DFT results

At the AK13 level, antimony incorporated on the phosphorus sublattice in orthorhombic KAu2PSe4 (I222, #23) (on 1 of 4 sublattice sites) shows a calculated widest gap near the Fermi level of 1.120 eV and a calculated gap between filled and empty levels of 1.120 eV.